Calculated properties

Q: What does RPBE on r2SCAN geometries give for an excess Ga atom in non-crystalline Ti47N33O20 (starting positions at the largest voids, after relaxation, mean over sites) (remark: the same calculation in r2SCAN missed its lab check; a learned potential made the glass; the glass settled further at some sites; some hops end in hardly any well; single hops understate the barrier to diffusion)?
A: The E_m of the easiest single hop is 0.90 eV and the solution energy at the saddle point of the lowest-barrier hop, relative to bulk Ga is 2.61 eV.

Task: estimate the RPBE on r2SCAN geometries result for an excess Ga atom in non-crystalline Ru50Zr50 (starting positions at the largest voids, after relaxation, mean over sites) (remark: the same calculation in r2SCAN missed its lab check; a learned potential made the glass; single hops understate the barrier to diffusion).
Answer: E_m of the easiest single hop 1.04 eV

Q: What does PBEsol on r2SCAN geometries give for an excess Pt atom in non-crystalline W2C (starting positions at the largest voids, after relaxation, mean over sites) (remark: the same calculation in r2SCAN missed its lab check; a learned potential made the glass; single hops understate the barrier to diffusion)?
A: The E_m of the easiest single hop is 2.46 eV.

Task: estimate the PBEsol on r2SCAN geometries result for an excess Pt atom in non-crystalline Cu50Zr50 (starting positions at the largest voids, after relaxation, mean over sites) (remark: the same calculation in r2SCAN missed its lab check; a learned potential made the glass; other atoms move most in some hops; single hops understate the barrier to diffusion).
Answer: E_m of the easiest single hop 0.90 eV